## indium tungsten nitride (In2WN4) (#227)
r2SCAN meta-GGA results
net spin moment: 0.00 μ_B/atom

## Sn (I-43m)
HSE06 hybrid DFT results
net spin moment: 0.00 μ_B/atom

## tantalum niobium selenide (TaNbSe6) (#6)
rev-vdW-DF2 results
net spin moment: 0.00 μ_B/atom

## HfPN (P4/nmm)
GGA-PBEsol results
net spin moment: 0.00 μ_B/atom

## sodium vanadium oxide (Na2V3O7) (#163)
r2SCAN+U results
remark: the magnetic order is undecided
net spin moment: 0.25 μ_B/atom

## neodymium aluminum garnet (Al5Nd3O12)
r2SCAN meta-GGA results
remark: 4f moments left out
net spin moment: 0.00 μ_B/atom

## thallium tungsten oxide (Tl2WO4) (#62)
r2SCAN meta-GGA results
net spin moment: 0.00 μ_B/atom

## AlCaNO3Si (#62)
r2SCAN meta-GGA results
net spin moment: 0.00 μ_B/atom

## GeO4Si (#152)
r2SCAN meta-GGA results
net spin moment: 0.00 μ_B/atom

## magnesium zinc selenide (Mg2ZnSe6) (#14)
r2SCAN+rVV10 results
net spin moment: 0.00 μ_B/atom

## Ag7Au6Co7Mg3O26Pt3 (#146)
r2SCAN+U results
net spin moment: 0.00 μ_B/atom

## CsSbSe4 (#2)
r2SCAN+rVV10 results
net spin moment: 0.00 μ_B/atom

## Ca2LuS3 (P-3m1)
r2SCAN meta-GGA results
net spin moment: 0.00 μ_B/atom

## radium nickel oxide (RaNiO3) (#194)
HSE06 hybrid DFT results
net spin moment: 0.00 μ_B/atom

## vanadium tungsten oxide (VW6O12) (#146)
r2SCANh results
remark: the magnetic order is undecided
net spin moment: 0.16 μ_B/atom

## calcium magnesium aluminum oxide (Ca3MgAl6O13) (#160)
r2SCAN meta-GGA results
net spin moment: 0.00 μ_B/atom

## Zn2GaAl (P4/mmm)
r2SCAN meta-GGA results
net spin moment: 0.00 μ_B/atom

## PdPb intermetallic (#194)
r2SCAN meta-GGA results
net spin moment: 0.00 μ_B/atom

## bismuth tungsten selenide (BiW3Se6) (#187)
r2SCAN meta-GGA results
net spin moment: 0.00 μ_B/atom

## sodium strontium indium oxide (NaSr6In2O6) (#139)
r2SCAN meta-GGA results
net spin moment: 0.00 μ_B/atom

## lanthanum lutetium scandium telluride (LaLuSc2Te6) (#36)
HSE06 hybrid DFT results
net spin moment: 0.00 μ_B/atom

## hafnium titanium nitride (Hf3TiN4) (#221)
r2SCAN meta-GGA results
net spin moment: 0.00 μ_B/atom

## rhodium iridium oxide (Rh5Ir3O12) (#146)
r2SCAN meta-GGA results
net spin moment: 0.00 μ_B/atom

## magnesium boride (MgB12) (#225)
r2SCAN meta-GGA results
net spin moment: 0.00 μ_B/atom